Simulation summary

Within LDA, Br1 Cs1 I2 Pb1 [No. 123] is found to have a formation enthalpy of -1.34 eV atom⁻¹.
Within optB86b-vdW, As2 Cu4 Li1 P1 [No. 123] is found to have a calculated band gap of 0.00 eV.
An atomically thin sheet of As1 P1 Se2 Te1 was studied in HSE06 (remark: doubtful: the k-points may have missed a band edge, or a crossing of bands), where its calculated band gap equals 0.43 eV.
An atomically thin sheet of Re1 S1 Se3 W1 was studied in r²SCAN (remark: doubtful: it includes the strain energy of another functional's geometry), where its formation enthalpy equals -0.42 eV atom⁻¹.